Simulation summary

According to PBEsol, interstitial Cl at the 1/2⟨110⟩ 60° dislocation in Rh (Fm-3m) (Burgers vector 1/2⟨110⟩, line along ⟨110⟩, glide plane (111), one defect per 8.0 Å of line) has a nearest-neighbor distance of Cl at the dislocation core of 2.19 Å, a q_Löwdin(Cl) at the dislocation core of 0.27 e, a distance of the lowest-energy site from the dislocation core centre of 3.8 Å and a ΔV/V (Voronoi) of its most favorable site in the clean core of 3.6 %. At the r2SCAN level, chlorine interstitial at the Lomer edge dislocation in silicon (Si) (Fd-3m) (Burgers vector 1/2⟨110⟩, line along ⟨110⟩, glide plane (001), core structure: 5/7 ring, one defect per 15.4 Å of line) (remark: the crystal between the cell's cores is strongly sheared) shows a shortest bond length of Cl at the dislocation core in the +1 charge state of 2.21 Å, a Löwdin charge on Cl at the dislocation core in charge state +1 of -0.06 e, a distance of the lowest-energy site from the dislocation core centre, charge state +1 of 1.8 Å and an excess Voronoi volume of its most stable site in the clean dislocation core, for charge state +1 of 10.2 %.